{"formula": "orthorhombic Cd₂Zn₂SSe₃", "sg": "Amm2", "case": "point defect Hg_Cd, 1/8 substitution", "xc": "PET-OMAD-S (machine-learned potential)", "ΔE_sub [eV]": 0.78}
{"formula": "hexagonal YNiZn₄", "sg": "P6̄m2", "case": "point defect Cd_Zn (6-fold site), 1/24 substitution", "xc": "BEEF-vdW", "ΔE_sub [eV]": 0.60}
{"formula": "tetragonal Th₂Pd₂In", "sg": "P4/mbm", "case": "point defect Ga_In, 1/6 substitution", "xc": "DFT-r2SCAN", "ΔE_sub [eV]": 0.23}
{"formula": "trigonal Sn₂PtS₃Se₃", "sg": "P3m1", "case": "point defect Sb_Sn (site 2 of 2), 1/8 substitution", "xc": "rVV10", "ΔE_sub [eV]": 0.74}
{"formula": "D022 NbPd3", "sg": "I4/mmm", "case": "Re substituting for Nb, 1 in 9", "xc": "r²SCAN+SOC", "remark": "doubtful: it includes the strain energy of another functional's geometry", "ΔE_sub [eV]": 2.49}
{"formula": "OsSi", "sg": "Pm-3m", "case": "Cu substituting for Os, 1 in 16", "xc": "DFT-r2SCAN", "ΔE_sub [eV]": 2.16}
{"formula": "hexagonal TaNi₃", "sg": "P6₃/mmc", "case": "Ta-site vanadium, 1/6 substitution", "xc": "GAM", "ΔE_sub [eV]": 0.52}
{"formula": "AcAuAsH", "sg": "P3m1", "case": "Ni substituting for Au, 1 in 8", "xc": "r²SCAN+rVV10", "remark": "doubtful", "ΔE_sub [eV]": -0.49}
{"formula": "monoclinic SnSi₇C₂Ge₆", "sg": "Cm", "case": "point defect P_C (4-fold site), 1/6 substitution", "xc": "DFT (LDA)", "remark": "doubtful: it includes the strain energy of another functional's geometry", "ΔE_sub [eV]": -1.35}
{"formula": "Mg2LaNbN4", "sg": "Pmn21", "case": "Pr substituting for La, 1 in 4", "xc": "DFT-PBEsol", "ΔE_sub [eV]": 0.21}
{"formula": "monoclinic Co₂NiCu₃Al₆", "sg": "Cm", "case": "point defect Pd_Cu (site 2 of 3), 1/9 substitution", "xc": "DFT-r2SCAN", "remark": "doubtful", "ΔE_sub [eV]": -1.11}
{"formula": "WV2O6", "sg": "P42/mnm", "case": "Sn substituting for V, 1 in 8", "xc": "DFT-PBEsol", "remark": "doubtful: this method may have relaxed the cell to another structure than the given one", "ΔE_sub [eV]": 2.35}